OZn, silver dopant on a zinc site adjacent to a magnesium dopant on a zinc site, charge +1, spin 1, about C1 symmetry, nucleus: O with 3 Zn at 2.02 to 2.03 Å and 1 Ag at 2.13 Å, 2.13 Å from the atom with the most spin, mean of 2 alike | r²SCAN on HSE06 geometries | nuclear quadrupole coupling constant of ¹⁷O: -4.72 MHz | Voronoi spin population of the atom: 0.304 electrons
θ-Al2O3 [C2/m], Si on Al's site next to Si on Al's site, charge +1, spin 1/2, on the Al site with 4 O at a mean 1.77 Å and the Al site with 4 O at a mean 1.77 Å, about Cs symmetry, nucleus: O with 1 Si at 1.67 Å and 2 Al at 1.92 Å, 1.67 Å from the atom with the most spin, mean of 2 alike | DD-PBE0 on HSE06 geometries (remark: this charge is never the stable one; the sign means little, as η is near 1) | nuclear quadrupole coupling constant of ¹⁷O: -3.94 MHz
monoclinic O2Zr, nickel dopant on a zirconium site, charge 0, spin 1, about C1 symmetry, nucleus: O with 1 Ni at 2.10 Å and 3 Zr at 2.10 to 2.22 Å, 2.1 Å from the atom with the most spin | r²SCAN on HSE06 geometries (remark: a lower, rearranged state exists) | nuclear quadrupole coupling constant of ¹⁷O: -2.08 MHz | Voronoi spin population of the atom: 0.081 electrons
β-Ga2O3 [C2/m, monoclinic], calcium dopant on a gallium site adjacent to lithium in an interstitial position, charge +1, spin 1/2, on the Ga site with 6 O at a mean 2.00 Å, about C1 symmetry, nucleus: O with 2 Ga at 1.91 to 2.07 Å and 1 Ca at 2.31 Å, with the most spin | r²SCAN on HSE06 geometries | nuclear quadrupole coupling constant of ¹⁷O: -11.4 MHz | Voronoi spin population of the atom: 0.716 electrons
monoclinic HfO2, fluorine dopant on an oxygen site adjacent to a titanium dopant on a hafnium site, charge 0, spin 1/2, on the O site with 3 Hf at a mean 2.08 Å, about C1 symmetry, nucleus: O with 1 Ti at 2.12 Å and 3 Hf at 2.12 to 2.22 Å, 2.12 Å from the atom with the most spin | r²SCAN on HSE06 geometries | nuclear quadrupole coupling constant of ¹⁷O: -1.00 MHz | Voronoi spin population of the atom: 0.010 electrons
hafnon (HfO4Si), lanthanum dopant on a hafnium site, charge 0, spin 1/2, about C1 symmetry, nucleus: O with 1 Si at 1.59 Å, 1 Hf at 2.11 Å and 1 La at 2.45 Å, 2.41 Å from the atom with the most spin | r²SCAN on HSE06 geometries (remark: the defect's images may have set the spin's place) | nuclear quadrupole coupling constant of ¹⁷O: 3.53 MHz | Voronoi spin population of the atom: 0.105 electrons
MgO, scandium dopant on a magnesium site adjacent to a scandium dopant on a magnesium site, charge 0, spin 1, about D2h symmetry, nucleus: O with 4 Mg at 2.00 to 2.15 Å and 2 Sc at 2.17 Å, 2.17 Å from the atom with the most spin, mean of 2 alike | r²SCAN on HSE06 geometries | nuclear quadrupole coupling constant of ¹⁷O: 0.92 MHz | Voronoi spin population of the atom: 0.077 electrons
HfZrO4 [Pc], W on Hf's site next to a vacancy of O, polar orthorhombic phase, Hf and Zr in alternate (001) planes, charge -1, spin 1/2, on the O site with 1 Hf and 2 Zr at a mean 2.11 Å, about C1 symmetry, nucleus: O with 1 Hf at 2.06 Å, 1 W at 2.06 Å and 1 Zr at 2.26 Å, 2.06 Å from the atom with the most spin | HSE06 (remark: this charge is never the stable one; the ground state is unsure; the sign means little, as η is near 1) | nuclear quadrupole coupling constant of ¹⁷O: -3.09 MHz | ηQ: 0.91